Calculated properties

crystal, space group, system, theory, remark, result, lab value
CsScO2, Fd-3m, -, r²SCAN, -, density 3.78 g/cm³; energy above competing phases 64 meV/atom, -
Ta2CuGa3, "P63/mmc, no. 194", (11-20)-oriented surface, r²SCAN, -, work function 4.50 eV, -
anti-CdI2-type Ta2C, -, -, r²SCAN, -, magnetic moment 0.00 μB/atom, -
Ge4Se9, Pca21, -, HSE, -, calculated band gap 2.32 eV, -
La4BiTe3, "I4/mmm, no. 139", -, r²SCAN, -, volume 34.9 Å³/atom, -
TiNb7Si8O32, I-42m, -, r²SCAN, the magnetic order is undecided, largest atomic moment 0.69 μB; magnetisation 0.16 T; size of the spin polarisation at Fermi level 100 %; lead of parallel spins over the best other order 1 meV per magnetic atom, -
double perovskite Ca2InOsO6, -, -, HSE, -, calculated band gap 2.36 eV, -
GdNiO3, Pnma, (001) surface, r²SCAN, -, surface energy 1.51 J/m2, -
ZnMn23F48, "P1, no. 1", -, r2SCAN+U, -, shear modulus 26 GPa; Young's modulus 70 GPa, -
CaZrV2O8, "I-4m2, no. 119", pair: Ca Zr, a learned potential, -, "cost of the cheapest exchange of two atoms by a learned potential, in cells that it relaxed and DFT didn't -0.13 eV; height of the lowest other order in the smallest cells, or in any if it lies clearly below the crystal, by a learned potential, in cells that it relaxed and DFT didn't -18 meV per atom", -
Sr6ScGa(BO3)6, "R-3, no. 148", -, DD-r2SCANH with spin-orbit coupling, -, excess of the least direct gap over the band gap by DD-r2SCANH 0.10 eV, -
PuNbO4, "C2/c, no. 15", -, "HSE06, on the structure from r2SCAN", -, electronic permittivity 5.09, -
Tl2Hg3Te4, "C2/c, no. 15", "neutral Vac_Hg, Hg-rich", r2SCAN+rVV10, -, formation energy 1.12 eV, -
SrLaAuSi3, "Fmmm, no. 69", (012)-oriented surface, r²SCAN, -, surface energy 0.93 J/m2, -
Hf7N8, Fm-3m, -, r²SCAN, -, formation energy -1.89 eV/atom, -
tetragonal LiInO2, -, (100)-oriented surface, r²SCAN, -, ionization potential 5.62 eV, -
antiperovskite Sr3SnO, "Pm-3m, no. 221", -, HSEsol, -, calculated least direct gap 0.08 eV; calculated band gap with spin-orbit coupling 0.00 eV; density 5.01 g/cm³; energy above competing phases -62 meV/atom, density = 4.78 g/cm³ (perovskite type)
AgCdInPo3, "Cm, no. 8", (100)-oriented surface, r²SCAN, -, surface energy 0.26 J/m2, -
CaMg3GeN4, Cm, -, r²SCAN, -, shear modulus 69 GPa; Young's modulus 174 GPa, -
BaSnP, "P4/nmm, no. 129", (210)-oriented surface, r²SCAN, -, surface energy 0.43 J/m2, -
Ba7Pt5, C2/m, -, r2SCAN+rVV10, -, formation energy -0.72 eV/atom, -
Cu2ZnGeTe2S2, "Pmn21, no. 31", -, HSE06 with spin-orbit coupling, -, excess of the least direct gap over the band gap by HSE06 with spin-orbit coupling 0.13 eV; narrowing of HSE06's band gap by spin-orbit coupling 0.07 eV, -
DyCuIn, "P-62m, no. 189", (11-21)-oriented surface, "BEEF-vdW, on RPBE's structures", -, adsorption energy of OH by BEEF-vdW -2.09 eV; adsorption energy of Cl by BEEF-vdW -2.52 eV; adsorption energy of Cl less that of OH by BEEF-vdW -0.42 eV, -
matlockite-type BiOI, -, (001)-oriented surface, r2SCAN+rVV10, -, semilocal electron affinity 4.54 eV; semilocal ionisation energy 6.54 eV, -